First-principles data

| crystal | space group | case | functional | remark | result | measured |
|---|---|---|---|---|---|---|
| ScHCl | R-3m | substitutional Bi impurity at the Sc site, site fraction 1/8 | SG4 | doubtful: it includes the strain energy of another functional's geometry | ΔE_sub 4.20 eV | - |
| YZr2N3 | I4/mmm | C substituting for N (next to 1 Y and 5 Zr), 1 in 15 | r²SCAN+rVV10 | - | electronic density of states near the Fermi level (within about 0.4 eV) 0.236 states/eV per atom | - |
| SrSn2Te3 | Immm | (010) surface, 9.6 Å film | DFT (LDA) | - | calculated band gap E_g 0.81 eV | - |
| ordered In0.2Ga0.8As(010) | Cm | film thickness 8.1 Å | BEEF-vdW | doubtful: it includes the strain energy of another functional's geometry | surface formation energy 0.55 J m⁻² | - |
| Al2NP(110) | Pmc21 | film thickness 6.0 Å | DFT-r2SCAN | - | surface formation energy 0.95 J m⁻² | - |
| In2AuBaGe(100) | I4mm | film thickness 9.3 Å | r²SCAN+SOC | - | surface formation energy 0.69 J m⁻² | - |
| AuLa3S6(110) | P-1 | film thickness 7.1 Å | DFT-PBEsol | - | calculated band gap E_g 1.01 eV | - |
| Hg2Sn4Se2STe3 | Pm | - | DFT-HSE06 | - | density 6.549 g cm⁻³; avg. NN distance r_NN 2.771 Å; lattice parameter a 7.635 Å; b lattice parameter 4.413 Å; unit cell dimension c 11.19 Å; ∠(a, c) of the conventional cell 102.9 ° | - |
| NpAsS | P4/nmm | - | MS1 | - | electronic density of states near the Fermi level (within about 0.2 eV) 1.736 states/eV per atom; spin polarization P close to the Fermi level 89.03 %; largest atomic spin magnetic moment 3.671 μB | - |
| WNbB | Cmcm | - | PET-OMAD-S (machine-learned potential) | - | cell volume per atom 12.7 Å³ per atom | - |
| AlGa2Sr | Pnma | - | r²SCAN+D3(BJ)-ATM | - | electronic density of states near the Fermi level (within about 0.4 eV) 0.265 states/eV per atom | - |
| CdCuLaAs2 | P3m1 | substitutional Zn impurity at the Cu site, site fraction 1/6 | DFT-HSE06 | - | ΔE_sub 0.44 eV | - |
| TiS | P-6m2 | - | r²SCAN+rVV10 | - | electronic density of states near the Fermi level (within about 0.4 eV) 0.261 states/eV per atom | - |
| ZrP2O6F2 | - | sheet | HISS | - | CBM depth below vacuum 2.85 eV | - |
| CoRhHfSc(110) | F-43m | film thickness 4.5 Å | DFT-PBEsol | - | E_vac − E_F 3.85 eV | - |
| AlB2N2P | I-4m2 | - | HISS | - | calculated band gap E_g 2.62 eV | - |
| In3Ni2 | P-3m1 | substitutional Pt impurity at the Ni site, site fraction 1/12 | DFT-r2SCAN | - | electronic density of states near the Fermi level (within about 0.4 eV) 0.325 states/eV per atom | - |
| PdCoTi2(110) | P4/mmm | film thickness 4.0 Å | MACE-MPA-0 (machine-learned potential) | - | surface formation energy 1.71 J m⁻² | - |
| hexagonal GaS | - | substitutional Ca impurity at the Ga site, site fraction 1/16 | r²SCAN+D3(BJ) | - | lattice parameter a 3.618 Å; unit cell dimension c 15.58 Å; mean dopant-site bond length (CN = 4) 2.655 Å; per-atom volume change ΔV/V_0 2.570 % | - |
| MoWS2Te2 | Pm | 2D form, 1 monolayer | rev-vdW-DF2 | doubtful | CBM depth below vacuum 4.86 eV | - |
| CaTaGe | P4/nmm | neutral Ta vacancy, 24-atom cell | r²SCAN+SOC | - | electronic density of states near the Fermi level (within about 0.4 eV) 0.642 states/eV per atom | - |
| β1-AlCu3 | - | substitutional Mo impurity at the Al site, site fraction 1/8 | WC | doubtful: it includes the strain energy of another functional's geometry | ΔE_sub 2.87 eV | - |
| CdI2-type HfS2 | - | substitutional Ba impurity at the Hf site, site fraction 1/9 | DSH | - | calculated largest eigenvalue gap in the neighborhood of the Fermi level 1.335 eV; calculated energy gap between occupied and unoccupied states 0.857 eV; net magnetic moment of the simulation cell (spin only) 1.999 μB; largest atomic spin magnetic moment 0.260 μB | undoped HfS2 (P-3m1): band gap = 1.96 eV (indirect) |
| InGaSeTe | P3m1 | sheet, 2 layers | rVV10 | doubtful | ionization energy 5.63 eV | - |
| CrRuIrGa | - | (110) film, about 10 Å thick | DFT-r2SCAN | not the ground state; doubtful | E_vac − E_F 4.64 eV | - |
| Fe2SN3 | Pm | - | DFT-HSE06 | doubtful: it relaxed to a cell whose proportions differ from the given one's by over 8% | cell volume per atom 9.2 Å³ per atom | - |
| AlCu2Ti | Fm-3m | substitutional Ge impurity at the Al site, site fraction 1/8 | DFT-r2SCAN | - | ΔE_sub 0.91 eV | - |
| VMoN2 | Pmm2 | - | PBEsol+DMFT | - | calculated band gap E_g 0.00 eV | - |
| In3Pt2 | P-3m1 | substitutional As impurity at the Pt site, site fraction 1/12 | DFT-r2SCAN | - | lattice parameter a 4.558 Å; unit cell dimension c 5.702 Å; mean dopant-site bond length (CN = 11) 3.147 Å; per-atom volume change ΔV/V_0 1.984 % | - |
| CrMnAl2 | P4mm | (110) surface, 6.1 Å film | DFT-r2SCAN | - | surface formation energy 1.95 J m⁻² | - |
| SnY4SbS2 | P2/m | - | DFT-HSE06 | - | cell volume per atom 25.4 Å³ per atom | - |
| YNi4In | F-43m | neutral Y vacancy, 24-atom cell, from the pure elements | r²SCAN+rVV10 | - | E_form 3.10 eV | - |